DFT results

Crystal, Symmetry, Functional, High-frequency dielectric constant, Lattice contribution to the static dielectric constant, Real part of the refractive index, Double refraction, Reflectance R (hν < Eg), Clamped-ion polarisability [Å³ per formula unit]
Na2Se2O7, P-1, r²SCAN, 2.56, 3.39, 1.60, 0.079, 0.053, 12.6
Gd3O3Sb, C2/m, r2SCAN and PBEsol, 13.4, 17.4, 3.66, 1.769, 0.326, 26.0